Simulation summary

At the hybrid DFT (HSE06) level, the (100) surface of Zr3TiN4 [I4/mmm] (9.0 Å film) shows an electron work function of 1.95 eV.

According to r²SCAN+SOC, Ti<sub>3</sub>Ru<sub>2</sub>Pt [No. 123] has a density of electronic states g(E) within roughly 0.2 eV on either side of the Fermi level of 0.841 states/eV per atom.

At the MACE-MPA-0 (machine-learned potential) level, a neutral Ni-on-Fe antisite in Fe2Ni7 [P-62m] (27-atom cell, Ni-rich) shows a formation energy of 0.11 eV.

According to MS-PBEl, a Ta-for-Zr substitution (14-fold site) in Zr<sub>6</sub>FeSb<sub>2</sub> [No. 157] (1 of 18 replaced) (remark: doubtful: it includes the strain energy of another functional's geometry) has a substitution energy E<sub>sub</sub> of 0.43 eV.

According to DFT (r2SCAN), Cs<sub>2</sub>AgCuBr<sub>6</sub> [No. 139] has an E<sub>form</sub> of -1.22 eV per atom.

At the DFT (r2SCAN) level, Pd substituting for Ga in α-AgGaO2 [R-3m] (1 in 7) shows a cell spin magnetic moment of 0.935 Bohr magnetons and a maximum spin magnetic moment on a single atom of 0.572 Bohr magnetons.

According to BLYP, the (100) surface of MgCd<sub>2</sub>SSe<sub>2</sub> [No. 71] (film 7.8 angstroms in thickness) has an IP of 4.85 eV.

According to DFT-PBEsol, TaCo<sub>6</sub>Al<sub>5</sub> [No. 65] has an E<sub>form</sub> of -0.56 eV per atom.

At the hybrid DFT (HSE06) level, the (010) surface of SrLaAgSTe<sub>2</sub> [No. 63] (film 14.4 angstroms in thickness) shows a mean distance to the closest neighbouring atom of 2.805 Å, a slab thickness between the outermost nuclei of 12.65 Å and a shortest nearest-neighbor distance of 2.683 Å.

According to DFT (r2SCAN), Pd<sub>3</sub>NiSb<sub>8</sub> [No. 148] has an E<sub>form</sub> of -0.29 eV per atom.

At the PET-MAD-S 1.6 (machine-learned potential) level, ZrAsS [No. 71] shows a lowest zone-centre optic mode frequency (negative when imaginary) of 104.1 cm⁻¹.

According to hybrid DFT (HSE06), the (100) surface of In<sub>2</sub>TiO<sub>3</sub> [No. 62] (film 12.0 angstroms in thickness) has an electron affinity of 3.05 eV.

According to r²SCAN+D3(BJ)-ATM, the (100) surface of Sr2Pd [I4/mcm] (7.4 Å film) has an electron work function of 2.51 eV.

At the r²SCAN+rVV10 level, a neutral Rh antisite on the Ga site in LiRh<sub>4</sub>GaO<sub>8</sub> [No. 216] (56-atom supercell) shows a cell spin magnetic moment of 2 Bohr magnetons and a maximum spin magnetic moment on a single atom of 1.641 Bohr magnetons.

According to PET-MAD-S 1.6 (machine-learned potential), YSc<sub>5</sub>S<sub>6</sub> [No. 12] (remark: without LO-TO splitting) has a highest phonon wavenumber at q = 0 (without LO–TO splitting) of 335 cm⁻¹.

According to MACE-MPA-0+D3(BJ) (machine-learned potential), a neutral As vacancy (next to 2 Al, 1 Ga and 1 In) in ordered In<sub>0.375</sub>Ga<sub>0.25</sub>Al<sub>0.375</sub>As [No. 16] (supercell size: 32 atoms, reference: pure elements) has a formation energy of 2.62 eV.

At the hybrid DFT (HSE06) level, a neutral Co vacancy (site 3 of 3) in V<sub>2</sub>Co<sub>3</sub>NiSi<sub>6</sub> [No. 160] (36-atom supercell) shows a density of electronic states g(E) within roughly 0.4 eV on either side of the Fermi level of 0.265 states/eV per atom.

At the hybrid DFT (HSE06) level, a Zn-for-Li substitution (site 1 of 2) in Li<sub>2</sub>BeSiSe<sub>4</sub> [No. 82] (10% Zn-doped) shows a calculated largest E<sub>g</sub> near the Fermi energy of 3.484 eV and a calculated energy gap between occupied and unoccupied states of 0.000 eV.

At the DFT (r2SCAN) level, a neutral Y vacancy in Y<sub>3</sub>NiGa<sub>3</sub>Si<sub>2</sub> [No. 157] (27-atom supercell) shows a mean radial shift ⟨Δr⟩ of the defect's first neighbours (negative if inward) of -0.048 Å and a maximum atomic displacement in the host lattice of 0.078 Å.

According to DFT-PBEsol, a neutral Si-on-Bi antisite in Sc5Si2Bi [Fmmm] (32-atom cell, from the pure elements) has a formation energy of -0.02 eV.

According to DFT (r2SCAN), the (001) surface of AgCu [No. 11] (film 12.0 angstroms in thickness) has an electron work function of 4.33 eV.

At the DFT (r2SCAN) level, a neutral Hf antisite on the vanadium site in Hf<sub>2</sub>VPtN [No. 123] (30-atom supercell) shows a density of electronic states g(E) within roughly 0.4 eV on either side of the Fermi level of 0.471 states/eV per atom, a spin polarization near E<sub>F</sub> of -14.42 %, a cell spin magnetic moment of 5.521 Bohr magnetons and a maximum spin magnetic moment on a single atom of 1.321 Bohr magnetons.

At the DFT (r2SCAN) level, a neutral Hf vacancy in Hf<sub>2</sub>CoNi<sub>3</sub>Si<sub>4</sub> [No. 115] (40-atom supercell) shows a density of electronic states g(E) within roughly 0.4 eV on either side of the Fermi level of 0.505 states/eV per atom, a spin polarization near E<sub>F</sub> of 3.89 %, a cell spin magnetic moment of 4.426 Bohr magnetons and a maximum spin magnetic moment on a single atom of 0.918 Bohr magnetons.

According to DFT-PBEsol, a neutral Sr vacancy in strontium monofluorophosphate (SrPO<sub>3</sub>F) [No. 14] (supercell size: 24 atoms, reference: pure elements) has a formation energy of 11.12 eV.